When BiSbTe3 (R3m) is calculated with rev-vdW-DF2, the net magnetic moment is 0.0 μB/atom.
We ran r2SCAN+U on HgVO3 (R-3) and found that its net magnetic moment is 0.0 μB/atom.
We ran r²SCAN on MnFe2Co3 (Cmmm) and found that its net magnetic moment is 2.3 μB/atom.
When NaNi3CoO8 (P-3m1) is calculated with r2SCAN+rVV10, the net magnetic moment is 0.0 μB/atom.
We ran r2SCAN+U on NaPb2FeO6 (Pm) and found that its net magnetic moment is 0.0 μB/atom.
When Mn5CoGa2 (P-4m2) is calculated with r²SCAN, the net magnetic moment is 0.2 μB/atom.
We ran r²SCAN on huntite-type yttrium iron borate (R32) and found that its net magnetic moment is 0.0 μB/atom.
When SrMnOF4 (P21/m) is calculated with r2SCAN+U, the net magnetic moment is 0.0 μB/atom.
When LaPt3Si2 (P6/mmm) is calculated with r²SCAN, the net magnetic moment is 0.0 μB/atom.
We ran r2SCAN+rVV10 on Sc2SI2 (R-3m) and found that its net magnetic moment is 0.0 μB/atom.
When SrLu2ThO6 (Pmc21) is calculated with r²SCAN, the net magnetic moment is 0.0 μB/atom.
When HgHfO3 (R-3c) is calculated with r2SCAN+rVV10, the net magnetic moment is 0.0 μB/atom.
We ran r2SCAN+U on CsGaO2 (I-42d) and found that its net magnetic moment is 0.0 μB/atom.
When TlHgF3 (P63mc) is calculated with HSE, the net magnetic moment is 0.0 μB/atom.
When La5Al8 (Immm) is calculated with r²SCAN, the net magnetic moment is 0.0 μB/atom.
We ran r²SCAN on K6(CO3)2(O2) (P1) and found that its net magnetic moment is 0.0 μB/atom.
When Sc2ZnGe (Amm2) is calculated with r²SCAN, the net magnetic moment is 0.2 μB/atom.
We ran GGA-PBE on ErRhAl (Pnma) (remark: 4f moments left out) and found that its net magnetic moment is 0.0 μB/atom.
We ran HSE on Rb3La(O2)3 (P-62m) and found that its net magnetic moment is 0.0 μB/atom.
We ran r²SCAN on MgCuGe (P4/nmm) and found that its net magnetic moment is 0.0 μB/atom.
We ran r²SCAN on Li4Ag3Ge (Pmmn) and found that its net magnetic moment is 0.0 μB/atom.
We ran r²SCAN on U5C2PS2 (R-3m) (remark: the magnetic order is undecided) and found that its net magnetic moment is 1.1 μB/atom.
When MnSb2F12 (P-1) is calculated with r2SCAN+U+rVV10, the net magnetic moment is 0.0 μB/atom.
When TaNb3S2 (P4mm) is calculated with r2SCAN+rVV10, the net magnetic moment is 0.0 μB/atom.